DFT results

crystal, symmetry, case, functional, remark, result
ZrSi2, Cmcm, "dissolved Nb, rich limits set by the pure elements or spontaneous vacancies, ignoring other compounds", PBEsol on r²SCAN geometries, not checked against measurements, "activation energy for interstitial diffusion at equilibrium under Zr-rich conditions, referenced to the most stable site 3.96 eV; activation energy for interstitial diffusion at equilibrium under Si-rich conditions, referenced to the most stable site 5.79 eV"
MoP, No. 187, "Cr impurity, rich limits set by the pure elements or spontaneous vacancies, ignoring other compounds", optB86b-vdW on r²SCAN geometries, not checked against measurements, "activation energy for interstitial diffusion at equilibrium under Mo-rich conditions, referenced to the most stable site 5.14 eV; activation energy for interstitial diffusion at equilibrium under P-rich conditions, referenced to the most stable site 6.51 eV"
Pd2Si, No. 189, "Cu impurity, rich limits set by the pure elements or spontaneous vacancies, ignoring other compounds", r2SCAN meta-GGA, not checked against measurements; this route is in doubt, "activation energy for interstitial diffusion at equilibrium under Pd-rich conditions, referenced to the most stable site 2.71 eV; activation energy for interstitial diffusion at equilibrium under Si-rich conditions, referenced to the most stable site 2.34 eV"
IrO2, No. 136, "Cr impurity, rich limits set by the pure elements or spontaneous vacancies, ignoring other compounds", r2SCAN meta-GGA, not checked against measurements, "activation energy for interstitial diffusion at equilibrium under Ir-rich conditions, referenced to the most stable site 4.63 eV; activation energy for interstitial diffusion at equilibrium under O-rich conditions, referenced to the most stable site 7.48 eV"
Ni2Si, No. 62, "Os impurity, rich limits set by the pure elements or spontaneous vacancies, ignoring other compounds", optB86b-vdW on r²SCAN geometries, not checked against measurements, "activation energy for interstitial diffusion at equilibrium under Ni-rich conditions, referenced to the most stable site 4.70 eV; activation energy for interstitial diffusion at equilibrium under Si-rich conditions, referenced to the most stable site 5.51 eV"
Ti2N, No. 136, "Rh impurity, rich limits set by the pure elements or spontaneous vacancies, ignoring other compounds", optB86b-vdW on r²SCAN geometries, not checked against measurements, "activation energy for interstitial diffusion at equilibrium under Ti-rich conditions, referenced to the most stable site 1.76 eV; activation energy for interstitial diffusion at equilibrium under N-rich conditions, referenced to the most stable site 3.93 eV"
TaC, Fm-3m, "dissolved Cr, rich limits set by the pure elements or spontaneous vacancies, ignoring other compounds", r2SCAN meta-GGA, not checked against measurements, "activation energy for interstitial diffusion at equilibrium under Ta-rich conditions, referenced to the most stable site 8.02 eV; activation energy for interstitial diffusion at equilibrium under C-rich conditions, referenced to the most stable site 8.65 eV"
HfC, No. 225, "Sb impurity, rich limits set by the pure elements or spontaneous vacancies, ignoring other compounds", optB86b-vdW on r²SCAN geometries, not checked against measurements, "activation energy for interstitial diffusion at equilibrium under Hf-rich conditions, referenced to the most stable site 9.49 eV; activation energy for interstitial diffusion at equilibrium under C-rich conditions, referenced to the most stable site 9.41 eV"
NiSi2, Fm-3m, "dissolved V, rich limits set by the pure elements or spontaneous vacancies, ignoring other compounds", r2SCAN meta-GGA, not checked against measurements; this route is in doubt, "activation energy for interstitial diffusion at equilibrium under Ni-rich conditions, referenced to the most stable site 5.54 eV; activation energy for interstitial diffusion at equilibrium under Si-rich conditions, referenced to the most stable site 5.54 eV"
RuSi, No. 221, "Ir impurity, rich limits set by the pure elements or spontaneous vacancies, ignoring other compounds", optB86b-vdW on r²SCAN geometries, not checked against measurements, "activation energy for interstitial diffusion at equilibrium under Ru-rich conditions, referenced to the most stable site 7.76 eV; activation energy for interstitial diffusion at equilibrium under Si-rich conditions, referenced to the most stable site 8.36 eV"